AbA BcB AbA BcB polytype of 4-layer MoS₂, stacking read from the bottom up, capitals denote anions, electrostatically doped in a symmetric double-gate geometry, carrier temperature 300 K, ions clamped / rev-vdW-DF2 with spin-orbit coupling (remark: not checked against measurements) / fraction of the added charge held by layer 3 from the bottom with the stack doped to 1×10¹³ holes per cm² 0.35 / fraction of the added charge held by layer 4 from the bottom with the stack doped to 1×10¹³ holes per cm² 0.12 / fraction of the added charge held by layer 1 from the bottom with the stack doped to 0.3×10¹³ holes per cm² 0.11 / fraction of the added charge held by layer 2 from the bottom with the stack doped to 0.3×10¹³ holes per cm² 0.43 / fraction of the added charge held by layer 3 from the bottom with the stack doped to 0.3×10¹³ holes per cm² 0.36 / fraction of the added charge held by layer 4 from the bottom with the stack doped to 0.3×10¹³ holes per cm² 0.10
AbA-BcB-CaC-AbA stacked 4-layer WS₂, stacking read from the bottom up, capitals denote anions, electrostatically doped in a symmetric double-gate geometry, carrier temperature 300 K, ions clamped / r2SCAN+rVV10 (remark: not checked against measurements) / fraction of the added charge held by layer 3 from the bottom with the stack doped to 1×10¹³ holes per cm² 0.43 / fraction of the added charge held by layer 4 from the bottom with the stack doped to 1×10¹³ holes per cm² 0.19 / fraction of the added charge held by layer 1 from the bottom with the stack doped to 0.3×10¹³ holes per cm² 0.06 / fraction of the added charge held by layer 2 from the bottom with the stack doped to 0.3×10¹³ holes per cm² 0.29 / fraction of the added charge held by layer 3 from the bottom with the stack doped to 0.3×10¹³ holes per cm² 0.46 / fraction of the added charge held by layer 4 from the bottom with the stack doped to 0.3×10¹³ holes per cm² 0.19
AbA-BcB-CaC-AbA stacked 4-layer MoSe₂, stacking read from the bottom up, capitals denote anions, electrostatically doped in a symmetric double-gate geometry, carrier temperature 300 K, ions clamped / r2SCAN+rVV10 (remark: not checked against measurements) / fraction of the added charge held by layer 3 from the bottom with the stack doped to 1×10¹³ holes per cm² 0.45 / fraction of the added charge held by layer 4 from the bottom with the stack doped to 1×10¹³ holes per cm² 0.20 / fraction of the added charge held by layer 1 from the bottom with the stack doped to 0.3×10¹³ holes per cm² 0.04 / fraction of the added charge held by layer 2 from the bottom with the stack doped to 0.3×10¹³ holes per cm² 0.27 / fraction of the added charge held by layer 3 from the bottom with the stack doped to 0.3×10¹³ holes per cm² 0.49 / fraction of the added charge held by layer 4 from the bottom with the stack doped to 0.3×10¹³ holes per cm² 0.20